First-principles data

[HSE06@PBE] monoclinic Sb4Se3Te3 (Pm), 2D sheet, 1 layer (remark: doubtful): electron affinity = 3.95 eV
[DFT (PBEsol)] InGaS3 (R3c), (11-20) surface, 6.4 Å film: electron affinity = 4.99 eV
[PBE+D3(BJ)] trigonal ZrSSe (P3m1), 2D sheet, 1 layer: electron affinity = 5.18 eV
[HSE06@PBE] trigonal AlIn2P2As(11-20) slab (P3m1), 4.2 Å film: electron affinity = 3.37 eV
[SCAN] alpha-CaH2(010) slab, 3.5 Å film: electron affinity = 1.53 eV
[optB88-vdW] cubic Rb2SiF6(110) slab (Fm-3m), 9.1 Å film: electron affinity = 1.26 eV
[LAK] orthorhombic AlB2N3(100) slab (Imm2), 4.1 Å film: electron affinity = 3.93 eV
[DFT (PBE)] rhombohedral LaCsNF(11-20) slab (R3m), 3.9 Å film: electron affinity = 1.23 eV